DFT results

- Si self-diffusion along the Σ11 (113)[1-10] symmetric tilt grain boundary in diamond-cubic Si, charge 0: DD-PBE0 (remark: not checked against measurements; not relaxed in its magnetic state) Em of the Si vacancy along [1-10] 1.46 eV, Em of the Si vacancy along [33-2] 1.46 eV